DFT results

1. CF4 adsorbed on bare W(110), coverage 0.88 per nm², intact: vdW-DF2 (remark: the same calculation in r2SCAN+rVV10 missed its lab check) adsorption energy (negative if bound) -0.16 eV
2. atomic F adsorbed on fluorinated wurtzite ZnO(10-10), with 11.9 F per nm², coverage 0.75 per nm²: r2SCAN+rVV10 (remark: not checked against measurements; the gap nearly closes, so it's sensitive to the cell and method; the surface is metastable, as it has a lower form; a bond of the surface opens) adsorption energy (negative if bound) -2.50 eV, adsorption energy relative to ½ F2 -1.64 eV
3. SiCl3-adsorbed α-cristobalite SiO2 (101) surface, 4.9 single silanol groups/nm², coverage 0.61 per nm², intact: HSE06-D3//r2SCAN+rVV10 (remark: the same calculation in r2SCAN+rVV10 missed its lab check) adsorption energy (negative if bound) -0.60 eV
4. MoF6(ads) on hex. MoSi2(10-11) (Si-term.): optB88-vdW//rev-vdW-DF2 (remark: the same calculation in rev-vdW-DF2 missed its lab check; the surface itself rearranges) adsorption energy E_ads (negative = bound) -2.14 eV, formation energy referenced to solid Mo and gas-phase HF and H2 -4.01 eV
5. amorphous HfO2 bearing 6.7 OH per nm², with adsorbed NO, coverage 0.84 per nm², intact: rev-vdW-DF2//r2SCAN+rVV10 (remark: not checked against measurements; one small patch, and a learned potential made the glass) adsorption energy (negative if bound) -0.37 eV
6. Ni(MeCp)2 adsorbed on hydroxylated α-Al2O3(0001), with 15.3 bridging OH per nm², coverage 0.73 per nm², intact: HSE06-D3//r2SCAN+rVV10 (remark: not checked against measurements) adsorption energy (negative if bound) -0.90 eV
7. PH3 adsorbed on Ni-terminated δ-Ni2Si(100) (axes b < a < c): r2SCAN+rVV10//rev-vdW-DF2 (remark: the same calculation in rev-vdW-DF2 missed its lab check) adsorption energy E_ads (negative = bound) -1.71 eV
8. MoF6(ads) on Si0.5Ge0.5(100)-(2×1)-H, with two H per dimer, one on each atom, coverage 0.82 per nm², intact: r2SCAN+rVV10 (remark: not checked against measurements; the gap nearly closes, so it's sensitive to the cell and method; one random arrangement of the alloy; at best metastable, as a reacted form is lower in r2SCAN+rVV10) adsorption energy (negative if bound) -0.61 eV
9. NH3 adsorbed on Si-terminated PtSi(011) (axes b < a < c): optB88-vdW//rev-vdW-DF2 (remark: the same calculation in rev-vdW-DF2 missed its lab check) adsorption energy E_ads (negative = bound) -1.15 eV
10. NH(CH3)2 adsorbed on clean Mo(110), coverage 0.89 per nm², intact: r2SCAN+rVV10 (remark: this method missed its lab check) adsorption energy (negative if bound) -1.45 eV
11. SiH3OCH(CH2N(CH3)2)(CH3) adsorbed on Ni/Si-terminated NiSi(111): RPBE//rev-vdW-DF2 (remark: the same calculation in rev-vdW-DF2 missed its lab check; some starts fell apart, so it may be short-lived) adsorption energy E_ads (negative = bound) 0.36 eV, formation energy against CH4(g), NH3(g), H2O(g), SiH4(g) and H2(g) 5.62 eV
12. EtSH adsorbed on bare Si(100), with buckled dimers (p(2×2)), coverage 0.85 per nm², intact: RPBE-D3//r2SCAN+rVV10 (remark: the same calculation in r2SCAN+rVV10 missed its lab check; at best metastable, as a reacted form is lower in r2SCAN+rVV10) adsorption energy (negative if bound) -1.20 eV